FeB-type TiSi / LDA (remark: doubtful: it includes the strain energy of another functional's geometry) / formation energy -0.85 eV atom⁻¹ [experiment: formation enthalpy = -39.2 kcal/mol (298 K)]
Ti2ZrMoC4 [R3m], Sc_Zr, 1 in 4 / PBEsol / mean density of states in a window of roughly ±0.4 eV centred on EF 0.268 states/eV per atom
(100) MgHfBi surface [P4/nmm], 6.5 Å film / HSE06 / mean density of states in a window of roughly ±0.2 eV centred on EF 0.370 states/eV per atom
(110) Mg4ScRh5 surface [P4/mmm], 8.8 Å film / rMS-RPBEl (remark: doubtful: it includes the strain energy of another functional's geometry) / surface energy σ 1.65 J/m^2
CaRuGa2 [R-3m], Ir_Ru, 1 in 8 / r2SCAN / mean density of states in a window of roughly ±0.4 eV centred on EF 0.434 states/eV per atom
(100) Cu2GeSeTe2 surface [Imm2], 6.4 Å film / r2SCAN / electron work function 4.84 eV
γ′-Fe3PtN / TM / mean density of states in a window of roughly ±0.4 eV centred on EF 0.790 states/eV per atom / electron spin polarization in an energy window around EF -64.37 % / max. atomic spin moment ms 2.589 μB
A15 Ti3Au, Na_Au, 1 in 8 / PBEsol / energy of substitution 4.87 eV